First-principles data

glassy As₂Se₃, reaction Se-Se + H2O → Se-OH + H-Se of one molecule with one Se-Se bond, at one 2.36 Å bond picked for a low product, with the attacked Se bonded to 1 Se and 1 As, and the leaving Se to 1 Se and 1 As at an angle of 108° to the bond
functional: transition-state theory on r2SCAN+rVV10
remark: not checked against measurements; a learned potential made the glass; other bonds change too; the highest of 2 saddles; a higher saddle may lie on the way; no tunnelling or back reaction
log10 of the pre-exponential factor in s⁻¹ at 900 °C, including the zero-point contribution: 11.6

aqueous cleavage of the Si-O bond of SiF-O at a bridgehead of the cage Si(OSiH2O)3SiH (a cluster model of SiO2) by HF with H3O⁺, 3 further explicit waters, etchant at 1 mol/L, its parts already together, associative path
functional: r2SCAN-D4/SMD//B3LYP-D4
remark: this method missed its lab check; the change with temperature is unreliable
per-bond log10 TST rate (rate in s⁻¹) for 1 M preassociated etchant at T = 80 °C: 1.2

Hf₀.₅Zr₀.₅O₂:Ca (Pca2₁, 6.25% cation-site substitution, 3.12% of O sites vacant for charge balance), clamped to the polar phase's (111) plane at -2% biaxial strain, in its own lowest orientation, one quasi-random Hf15Zr15Ca2O62 cell
functional: LDA
remark: not checked against measurements
shortest axis of the pseudocubic unit cell: 4.970 Å
bpc (apc ≤ bpc ≤ cpc): 5.031 Å
pseudocubic long-axis length: 5.156 Å

As on Ga's site near the interface of HfO2 on GaAs(110), 1.1 Å into the GaAs from interface 2, the lower (110) face of GaAs against HfO2, at a site bonded to 3 As + 1 O
functional: HSE06
remark: one site in one model
total spin moment in charge state -1: 1 μ_B
nearest-neighbor distance of the As atom, to As, charge state -1: 2.426 Å
IAO charge of the As atom, charge state -1: -0.07 e
Hirshfeld spin moment of the As atom carrying the most spin, charge state -1: 0.34 μ_B

the aqueous oxidation of the Si-Ge bond of Si(OH)F2-GeH3 (a cluster model of SiGe) by H2O2, 3 further explicit waters, etchant at 1 mol/L, multistep oxidation
functional: ωB97M-V/SMD//B3LYP-D4
remark: this method missed its lab check; the change with temperature is unreliable; ωB97M-V's barriers for Ge and SiGe are far above those from measured etch rates
Gibbs free energy barrier at 80 °C (largest rise from the reactants or any preceding minimum): 81.1 kJ mol⁻¹
per-bond log10 TST rate (rate in s⁻¹) for 1 M etchant at T = 80 °C: 0.9

a-In–Ga–Zn–O with cation ratio In:Ga:Zn = 1:3:2, H atom (neighbours Ga at 1.55 Å (which has 3 O); nearest O at 2.48 and 2.49 Å) at an O vacancy with one H 3.9 Å away (charge 0; as H on metal; the missing O was bonded to 2 Ga and 1 Zn; the metals nearest to the vacant site are Zn at 1.4 Å, Ga at 1.9 Å, Ga at 2.3 Å, Zn at 3.1 Å and Zn at 3.7 Å)
functional: LAK on r2SCAN geometries
remark: not checked against measurements; a learned potential made the glass; this form is never the stable one in HSE06
¹H isotropic hyperfine coupling constant: 1.2 MHz
smallest-magnitude eigenvalue of the ¹H hyperfine matrix: 0.3 MHz
intermediate-magnitude principal value of the ¹H hyperfine tensor: 0.4 MHz
¹H hyperfine coupling tensor principal component (largest in magnitude): 2.8 MHz

*CH₃OH → *CH₂OH + *H on (CH₃)₃CN*-precovered Mo(321), 3.0 (CH₃)₃CN* nm⁻², 1.67 nm² cell
functional: harmonic transition-state theory on optB88-vdW//rev-vdW-DF2
remark: the same calculation in rev-vdW-DF2 missed its lab check on clean surfaces' barriers; the layer has a lower arrangement that the search missed; the layer rearranges into a higher form than its reference, and a lower one may exist; the search may have missed a lower arrangement of the layer
log10(k1/s⁻¹), forward step, T = 200 °C: 4.2
log10(k1/s⁻¹), forward step, T = 300 °C: 5.7
log10(k1/s⁻¹), forward step, T = 400 °C: 6.7
log10 of the site-normalized backward rate constant in s⁻¹ at unit coverages, 300 °C: -1.4

amorphous InGaZnO4 of low density (5.24 g/cm³), nearest metal to an H on metal at an O vacancy holding one H (charge -1; with two electrons trapped on metals)
functional: HSE06 on r2SCAN geometries
remark: such values missed their lab check; a learned potential made the glass; some sites may ionize in a larger cell; some sites include a lasting rearrangement of the glass; most sites are probably less stable than at charge +1
average absolute value of e²qQ/h (C_Q) for ⁷¹Ga at 16 such sites occupied by gallium: 17.4 MHz
lower end of the range of unsigned ⁷¹Ga quadrupole couplings C_Q at 16 such gallium sites: 5.0 MHz
⁷¹Ga nuclear quadrupole coupling constant C_Q (largest absolute value, 16 sites with Ga in that position): 32.6 MHz
standard deviation (1σ) of the magnitude of the ⁷¹Ga quadrupolar coupling constant C_Q over 16 sites where that atom is Ga: 7.6 MHz
mean magnitude of the ⁷¹Ga quadrupole coupling constant C_Q over the 13 sites bonded to 3 O and 1 H: 18.2 MHz

metathesis reaction RhF₆ + Zn(C₂H₅)₂ → Rh(C₂H₅)F₅ + Zn(C₂H₅)F in the gas phase
functional: ωB97X-D3(BJ)
remark: a species has a lower, rearranged form; a species is a high-lying quartet, not what would really form
Rh-C bond length in the first product (bond formed by the reaction): 2.31 Å
Mayer bond order (MBO) of the newly formed Rh–C bond in the first product: 0.56
first product's Hirshfeld charge on rhodium: 0.84 e

reaction Ir(Me-amd)(CO)2* → Ir(Me-amd)(CO)* + CO* on Ir(111) precovered with 7.4 Si per nm², 1.61 nm² cell, Me-amd: N,N'-dimethylacetamidinate
functional: harmonic transition-state theory on optB88-vdW//rev-vdW-DF2
remark: the same calculation in rev-vdW-DF2 missed its lab check on clean surfaces' barriers; the surface itself rearranges; the barrier may be far too high, as the path may not begin at the reactant's lowest pose; may be too fast, as any rise to the separated fragments isn't counted
log10(k1/s⁻¹), forward step, T = 200 °C: -6.0
log10(k1/s⁻¹), forward step, T = 300 °C: -2.5
log10(k1/s⁻¹), forward step, T = 400 °C: -0.1

hydroxylated α-Al2O3(0001), with 15.3 bridging OH per nm², reaction O-H* + Mg(EtCp)2 → O-Mg(EtCp)* + EtCpH (first ligand exchange), 1.37 nm² cell
functional: transition-state theory on HSE06-D3(BJ)//r2SCAN+rVV10
remark: r2SCAN+rVV10 missed its lab check on barriers
log10 of the first-order rate constant in s⁻¹ for barrier crossing from the adsorbed state at 100 °C: 1.5
log10 of the first-order rate constant in s⁻¹ for barrier crossing from the adsorbed state at 200 °C: 4.0
log10 of the first-order rate constant in s⁻¹ for barrier crossing from the adsorbed state at 300 °C: 5.6
log10 of the first-order rate constant in s⁻¹ for barrier crossing from the adsorbed state at 400 °C: 6.7

clean InAs(110), reaction H2O → OH* + H* (dissociative adsorption), 1.57 nm² cell
functional: transition-state theory on ωB97M-V//r2SCAN+rVV10
remark: r2SCAN+rVV10 missed its lab check on barriers
log₁₀ of the first-order rate constant for reaction from the adsorbed state, in s⁻¹, at 400 °C: 1.1

GaAs(110) with one OH adsorbed at each top-layer Ga site and one H at each top-layer As site, surface O atom (bonded to Ga, and to Ti of the adsorbate; 0.1 Å below the adsorbate-free surface's top heavy atom) beside the adsorbed product of the step O-H* + TiCl4 → O-TiCl3* + HCl, coverage 0.74 per nm²
functional: r2SCAN ΔSCF on r2SCAN+rVV10 geometries
remark: its lab check passed, but had no case like this; the surface is metastable, as it has a lower form; the product may have lower forms
EB(O 1s) (adsorbate-free surface E_vac = 0, calibrated to one experimental line): 535.88 eV

HfO₂:(La,P) in the polar Pca2₁ phase, on 6.25% and 6.25% of cation sites respectively, stress-free, one quasi-random Hf28La2P2O64 cell
functional: r2SCAN+rVV10
remark: the polar phase is strongly distorted
mean net Bader charge of La: 2.16 e
mean net Bader charge of Hf: 2.73 e
mean net Bader charge of P: 3.86 e
mean net Bader charge of O: -1.38 e

zinc telluride (ZnTe), Nb-for-Zn substitution
functional: HSE06
remark: spin-orbit coupling matters here, and is left out; less sure for a partly filled d or f shell; a charge may not be stable
transition level (0/2-) above Ev: 2.24 eV
transition level (0/2-) below Ec: 0.08 eV

a 4-atom Ti cluster on monolayer MoTe2, unreacted with the surface
functional: HSE06+D3(BJ)//r2SCAN+rVV10
remark: the same calculation in r2SCAN+rVV10 missed its lab check; rests on an intact structure that is metastable against reacting with the surface; the program warned about an electronic state
energy of the heaped or upright form relative to the flat-lying form: 0.41 eV